{"formula": "bixbyite indium oxide", "sg": "Ia-3", "case": "Ar interstitial defect (Ar_i), in the lowest-energy configuration along its migration path", "xc": "r²SCAN", "remark": "not checked against measurements", "lowest eigenvalue of the elastic dipole tensor in charge state 0 (positive for lattice expansion) [eV]": 11.1, "middle principal value of the elastic dipole tensor P_ij at q = 0 (positive = expands the crystal) [eV]": 28.2, "maximum eigenvalue of the elastic dipole tensor P_ij for q = 0 (positive = expansive) [eV]": 28.2}
{"formula": "low quartz (silica)", "case": "native Si interstitial (Si_i), charge-state-specific ground-state geometry", "xc": "DD-r2SCAN", "remark": "not checked against measurements", "minimum eigenvalue of the elastic dipole tensor P(q = +2), electron chemical potential at the VBM (positive for a defect that expands the host) [eV]": -1.3, "intermediate principal value of the elastic dipole tensor (positive = expansive) for charge state +2, Fermi level at the VBM [eV]": 4.0, "largest elastic dipole eigenvalue at charge +2, Fermi energy at the valence-band maximum (positive if the lattice expands) [eV]": 12.1}
{"formula": "diamond cubic silicon", "case": "complex formed by Ga at a substitutional site and Zn at a substitutional site (Ga_Si–Zn_Si), charge-state-specific ground-state geometry", "xc": "HSE06", "lowest eigenvalue of the elastic dipole tensor in charge state 0 (positive for lattice expansion) [eV]": -0.9, "middle principal value of the elastic dipole tensor P_ij at q = 0 (positive = expands the crystal) [eV]": 5.4, "maximum eigenvalue of the elastic dipole tensor P_ij for q = 0 (positive = expansive) [eV]": 11.9}
{"formula": "beta-gallium oxide", "sg": "C2/m", "case": "complex formed by F at the O position and Mg at the Ga position (F_O–Mg_Ga), charge-state-specific ground-state geometry", "xc": "HSE06", "remark": "not checked against measurements", "lowest eigenvalue of the elastic dipole tensor in charge state 0 (positive for lattice expansion) [eV]": 3.1, "middle principal value of the elastic dipole tensor P_ij at q = 0 (positive = expands the crystal) [eV]": 3.7, "maximum eigenvalue of the elastic dipole tensor P_ij for q = 0 (positive = expansive) [eV]": 5.5}
{"formula": "α-MoSi2", "sg": "I4/mmm", "case": "Au on Mo's site", "xc": "RPBE", "remark": "not checked against measurements", "P_min, lowest principal value of the elastic dipole tensor P_ij (P > 0 for expansion) [eV]": 4.3, "intermediate principal elastic dipole component (sign convention: positive = expansive) [eV]": 10.5, "largest principal value of the elastic dipole tensor (positive for lattice expansion) [eV]": 10.5}
{"formula": "IGZO", "sg": "P2/m", "case": "In on the Ga site (In_Ga), cation-ordered phase, lowest-total-energy configuration at each defect charge", "xc": "DD-r2SCAN", "remark": "not checked against measurements", "lowest eigenvalue of the elastic dipole tensor in charge state 0 (positive for lattice expansion) [eV]": 9.0, "middle principal value of the elastic dipole tensor P_ij at q = 0 (positive = expands the crystal) [eV]": 10.6, "maximum eigenvalue of the elastic dipole tensor P_ij for q = 0 (positive = expansive) [eV]": 10.8}
{"formula": "hafnon (hafnium silicate)", "case": "hafnium–oxygen divacancy (V_Hf–V_O), charge-state-specific ground-state geometry", "xc": "HSE06", "remark": "the supercell may bias an open shell's anisotropy; not checked against measurements", "minimum eigenvalue of the elastic dipole tensor P(q = -3), electron chemical potential at the VBM (positive for a defect that expands the host) [eV]": 8.7, "intermediate principal value of the elastic dipole tensor (positive = expansive) for charge state -3, Fermi level at the VBM [eV]": 12.3, "largest elastic dipole eigenvalue at charge -3, Fermi energy at the valence-band maximum (positive if the lattice expands) [eV]": 20.9}
{"formula": "4H-silicon carbide", "case": "Ta interstitial defect (Ta_i), charge-state-specific ground-state geometry", "xc": "r²SCAN", "remark": "not checked against measurements", "minimum eigenvalue of the elastic dipole tensor P(q = +2), electron chemical potential at the VBM (positive for a defect that expands the host) [eV]": 24.7, "intermediate principal value of the elastic dipole tensor (positive = expansive) for charge state +2, Fermi level at the VBM [eV]": 27.0, "largest elastic dipole eigenvalue at charge +2, Fermi energy at the valence-band maximum (positive if the lattice expands) [eV]": 27.6}
{"formula": "wurtzite aluminum nitride", "case": "S at the N position (S_N), charge-state-specific ground-state geometry", "xc": "DD-r2SCAN", "remark": "not checked against measurements", "lowest eigenvalue of the elastic dipole tensor in charge state 0 (positive for lattice expansion) [eV]": 17.8, "middle principal value of the elastic dipole tensor P_ij at q = 0 (positive = expands the crystal) [eV]": 19.3, "maximum eigenvalue of the elastic dipole tensor P_ij for q = 0 (positive = expansive) [eV]": 21.9}
{"formula": "theta-alumina", "case": "Hf at the Al position (Hf_Al), charge-state-specific ground-state geometry", "xc": "r²SCAN", "remark": "not checked against measurements", "minimum eigenvalue of the elastic dipole tensor P(q = +1), electron chemical potential at the VBM (positive for a defect that expands the host) [eV]": 11.7, "intermediate principal value of the elastic dipole tensor (positive = expansive) for charge state +1, Fermi level at the VBM [eV]": 14.0, "largest elastic dipole eigenvalue at charge +1, Fermi energy at the valence-band maximum (positive if the lattice expands) [eV]": 16.0}
{"formula": "monoclinic hafnium oxide", "case": "Ru at the Hf position (Ru_Hf), charge-state-specific ground-state geometry", "xc": "r²SCAN", "remark": "the supercell may bias an open shell's anisotropy; not checked against measurements", "minimum eigenvalue of the elastic dipole tensor P(q = +1), electron chemical potential at the VBM (positive for a defect that expands the host) [eV]": -12.1, "intermediate principal value of the elastic dipole tensor (positive = expansive) for charge state +1, Fermi level at the VBM [eV]": -2.8, "largest elastic dipole eigenvalue at charge +1, Fermi energy at the valence-band maximum (positive if the lattice expands) [eV]": 3.2}
{"formula": "calcium fluoride", "sg": "Fm-3m", "case": "complex formed by Cl at the F position and a F vacancy (Cl_F–V_F), in the lowest-energy configuration along its migration path", "xc": "r²SCAN", "remark": "not checked against measurements", "minimum eigenvalue of the elastic dipole tensor P(q = +1), electron chemical potential at the VBM (positive for a defect that expands the host) [eV]": 5.9, "intermediate principal value of the elastic dipole tensor (positive = expansive) for charge state +1, Fermi level at the VBM [eV]": 6.3, "largest elastic dipole eigenvalue at charge +1, Fermi energy at the valence-band maximum (positive if the lattice expands) [eV]": 14.1}
{"formula": "beta-silicon nitride", "case": "complex formed by Al at the Si position and an O interstitial defect (Al_Si–O_i), charge-state-specific ground-state geometry", "xc": "DD-r2SCAN", "remark": "not checked against measurements", "minimum eigenvalue of the elastic dipole tensor P(q = -1), electron chemical potential at the VBM (positive for a defect that expands the host) [eV]": 5.4, "intermediate principal value of the elastic dipole tensor (positive = expansive) for charge state -1, Fermi level at the VBM [eV]": 12.8, "largest elastic dipole eigenvalue at charge -1, Fermi energy at the valence-band maximum (positive if the lattice expands) [eV]": 15.0}
{"formula": "hexagonal lanthanum oxide", "case": "Zn interstitial defect (Zn_i), in the lowest-energy configuration along its migration path", "xc": "r²SCAN", "remark": "not checked against measurements", "lowest eigenvalue of the elastic dipole tensor in charge state 0 (positive for lattice expansion) [eV]": 7.0, "middle principal value of the elastic dipole tensor P_ij at q = 0 (positive = expands the crystal) [eV]": 11.1, "maximum eigenvalue of the elastic dipole tensor P_ij for q = 0 (positive = expansive) [eV]": 12.7}
{"formula": "baddeleyite (zirconia)", "case": "W interstitial defect (W_i), in the lowest-energy configuration along its migration path", "xc": "r²SCAN", "remark": "a rival form or path lies close; not checked against measurements", "minimum eigenvalue of the elastic dipole tensor P(q = +2), electron chemical potential at the VBM (positive for a defect that expands the host) [eV]": 8.6, "intermediate principal value of the elastic dipole tensor (positive = expansive) for charge state +2, Fermi level at the VBM [eV]": 20.3, "largest elastic dipole eigenvalue at charge +2, Fermi energy at the valence-band maximum (positive if the lattice expands) [eV]": 21.9}
{"formula": "C54 titanium disilicide", "sg": "Fddd", "case": "Y at the Ti position (Y_Ti)", "xc": "PBEsol", "remark": "not checked against measurements", "P_min, lowest principal value of the elastic dipole tensor P_ij (P > 0 for expansion) [eV]": 11.6, "intermediate principal elastic dipole component (sign convention: positive = expansive) [eV]": 13.9, "largest principal value of the elastic dipole tensor (positive for lattice expansion) [eV]": 17.4}
{"formula": "wurtzite gallium nitride", "case": "complex formed by Al at the Ga position and a H interstitial defect (Al_Ga–H_i), charge-state-specific ground-state geometry", "xc": "r²SCAN", "remark": "not checked against measurements", "minimum eigenvalue of the elastic dipole tensor P(q = -1), electron chemical potential at the VBM (positive for a defect that expands the host) [eV]": -0.8, "intermediate principal value of the elastic dipole tensor (positive = expansive) for charge state -1, Fermi level at the VBM [eV]": 0.3, "largest elastic dipole eigenvalue at charge -1, Fermi energy at the valence-band maximum (positive if the lattice expands) [eV]": 6.3}
{"formula": "HfZrO4", "sg": "Pc", "case": "N on O's site next to Si on Hf's site, an ordered alloy, in its lowest form at each charge", "xc": "HSE06", "remark": "not checked against measurements", "minimum eigenvalue of the elastic dipole tensor P(q = +3), electron chemical potential at the VBM (positive for a defect that expands the host) [eV]": -8.5, "intermediate principal value of the elastic dipole tensor (positive = expansive) for charge state +3, Fermi level at the VBM [eV]": -0.3, "largest elastic dipole eigenvalue at charge +3, Fermi energy at the valence-band maximum (positive if the lattice expands) [eV]": 2.7}
{"formula": "B20 CoSi", "sg": "P213", "case": "vanadium (V, which isn't a vacancy) on Co's site", "xc": "PBEsol", "remark": "not checked against measurements", "P_min, lowest principal value of the elastic dipole tensor P_ij (P > 0 for expansion) [eV]": 8.5, "intermediate principal elastic dipole component (sign convention: positive = expansive) [eV]": 8.5, "largest principal value of the elastic dipole tensor (positive for lattice expansion) [eV]": 10.9}